Computed values

Mn at the fcc Cu Σ7 (321)[-111] symmetric tilt GB, Cu-site substitution, d = 3.4 Å from the GB plane, GB area per solute 0.96 nm² | DFT (r2SCAN) (remark: this method missed its lab check) | dopant or impurity segregation energy, bulk Cu substitutional site as zero (negative if trapped): -0.06 eV